* Ru3AlNi2 in P3m1: PET-OMat-S (machine-learned potential) average volume per atom 12.9 Å³ per atom
* Mn2Pb in P63/mmc: MACE-MPA-0 (machine-learned potential) average volume per atom 18.2 Å³ per atom
* Hf3S4Se2 in Cm: LDA average volume per atom 21.3 Å³ per atom
* LiMoOsAl in F-43m, (001)-plane biaxial strain: +2.4%: r2SCAN+SOC average volume per atom 14.1 Å³ per atom